LiLuO2 (space group R-3m, No. 166); HSE06; net spin moment 0.00 Bohr magnetons per atom
YSb2O4I (space group P4/mmm, No. 123); r2SCAN+rVV10; formation enthalpy -2.12 eV/atom
CuInCl2 (space group I-4m2, No. 119); r2SCAN; volume per atom 23.4 Å³ per atom
LiAsSe2 (space group Cc, No. 9), gap: own, wavelength: 2000, thickness: 500; r2SCAN; computed absorption onset offset E_onset − E_g 0.14 eV; computed E_P at the smallest direct gap 0.53 eV; polarization anisotropy of the absorption onset 0.31 eV; abs. coeff. (2000 nm) 0.00 per μm; theoretical maximum solar cell efficiency for a film 500 nm thick 25.8 %